DFT results

1. chlorinated monoclinic HfO2(-111) surface at a Cl coverage of 9.2 nm⁻², reaction Hf(CH3)3* + Cl* + CH4(g) → Hf(CH3)4* + HCl(g) at a top Hf atom (originally bonded to 4 O and 3 Cl), simulation cell with a 1.31 nm² cross-section parallel to the surface: r2SCAN+rVV10 (remark: not checked against measurements; includes the strain of a crowded layer; may include a rearrangement of the surface) ΔE_uptake of the ligand 2.51 eV
2. amorphous Al2O3 with 7.2 F per nm², reaction AlI2* + F* + HI(g) → AlI3* + HF(g) at a top Al atom (originally bonded to 2 O and 2 F), 1.11 nm² cell: HSE06-D3(BJ)//r2SCAN+rVV10 (remark: not checked against measurements; a state may be metastable; one patch of a glass that a learned potential made; the surface is metastable, as it has a lower form) ΔE_uptake of the ligand 1.09 eV
3. (100) surface of β-ZrF4, reaction Zr(C2H5)* + F* + C2H6(g) → Zr(C2H5)2* + HF(g) at a top Zr atom (originally bonded to 6 F), simulation cell with a 1.54 nm² cross-section parallel to the surface: rev-vdW-DF2//r2SCAN+rVV10 (remark: not checked against measurements) ΔE_uptake of the ligand 2.76 eV
4. five-coordinate site of α-AlF3(01-12), reaction Al* + TMEDA(g) → Al(TMEDA)* (TMEDA = tetramethylethylenediamine) at a top Al atom (originally bonded to 5 F), simulation cell with a 1.92 nm² cross-section parallel to the surface: RPBE//r2SCAN+rVV10 (remark: not checked against measurements) ΔE_uptake of the ligand -0.22 eV